HSE06 on r2SCAN geometries predicts that an In atom (bonded to 5 O at 2.04 to 2.14 Å) in low-density amorphous InGaZnO₄ (5.24 g/cm³) (defect-free, melt-quenched sample 4) (remark: such values missed their lab check, which had only other elements; a learned potential made the glass) has a ¹¹⁵In C_Q of 225 MHz.